Crystal  Case  Functional  Remark  Result
a-SiCN:H (39 at.% H, Si₃₆N₂₂C₂₈H₅₄)  reaction Si-CH3 + H2O → Si-OH + CH4 of one molecule with one Si-CH3 bond, single site chosen for a low-energy transition state: bond length 1.86 Å, Si under attack with 3 N and 1 C neighbors, departing C with 3 H and 1 Si neighbors and angles to the bond of 109°, 112° and 113°  rev-vdW-DF2 on r2SCAN+rVV10 geometries  the same calculation in r2SCAN+rVV10 missed its lab check on reaction energies; the glass is a bond-switching model  E(reacted glass) + E(gas-phase by-product) − E(pristine glass) − E(gas-phase reactant) -1.08 eV
dissociation of adsorbed CN into C* and N* on Ni(111)  -  r2SCAN+rVV10//rev-vdW-DF2  not checked against measurements  ΔE of reaction with adsorbates at infinite separation 0.78 eV
breakup of surface-bound SiBrI₂ into surface-bound SiI₂ and Br fragments on (021)-oriented, Si-terminated C49 TiSi₂ (crystal axes chosen so that a < c < b)  -  RPBE//rev-vdW-DF2  not checked against measurements; the surface itself rearranges; an adsorbate has partly split  ΔE of reaction with adsorbates at infinite separation -0.69 eV
non-crystalline Si₃N₄ with 4.3 surface NH₂ and 4.3 surface NH per square nanometer  reaction [C5H7O2]* + RuCpEt(CO)2 → [C5H7O2]Ru(C5H5)Et(CO)* + CO (RuCpEt(CO)2 = dicarbonyl(cyclopentadienyl)(ethyl)ruthenium) at a full inhibitor layer of acetylacetone (enol) (bound by Hacac + NH2* → C5H7O2* + NH3; 3.4 per nm²), less one molecule per cell,, simulation cell cross-section 1.16 nm²  r2SCAN+rVV10  not checked against measurements; its edge-sharing tetrahedra may be unusually reactive; one patch of a glass that a learned potential made; the slab has a lower form  final-state energy with products adsorbed, relative to reactants at infinite separation 0.90 eV
Ru(0001) (clean surface)  reaction AlEt3 → AlEt2* + Et* (AlEt3 = triethylaluminium) at a full inhibitor layer of aniline (bound by aniline → C6H6N* + ½ H2; 1.9 per nm²), simulation cell cross-section 1.57 nm²  r2SCAN+rVV10  not checked against measurements  final-state energy with products adsorbed, relative to reactants at infinite separation -2.66 eV
borosilicate glass with an atomic ratio B:Si = 4:15 (modeled as Si₃₀B₈O₇₂)  reaction Si-O + HF → Si-F + H-O of one molecule with one Si-O bond, single site chosen for a low-energy product: bond length 1.63 Å, Si under attack bound to 4 O, departing O bound to 1 B and 1 Si with a bond angle of 137°  r2SCAN on r2SCAN+rVV10 geometries  the same calculation in r2SCAN+rVV10 missed its lab check on reaction energies; the glass is a bond-switching model  overall reaction energy from the free gas molecule and guest-free glass to the product (negative if downhill) -0.92 eV
W(110) (clean surface)  reaction Mo(CO)6 → Mo(CO)5* + CO* at a full inhibitor layer of (dimethylamino)trimethylsilane (bound by SiMe3(NMe2) → SiC5H14N* + ½ H2; 2.0 per nm²), less one molecule per cell,, simulation cell cross-section 1.48 nm²  optB88-vdW//r2SCAN+rVV10  not checked against measurements; other bonds change too  final-state energy with products adsorbed, relative to reactants at infinite separation -5.37 eV
bond cleavage in CH₂CCCCH₂* yielding CH₂CC* and CH₂C* on the Sc/Si-terminated (010) facet of ScSi (axes chosen so that c < a < b)  -  optB88-vdW//rev-vdW-DF2  not checked against measurements  ΔE of reaction with adsorbates at infinite separation 0.31 eV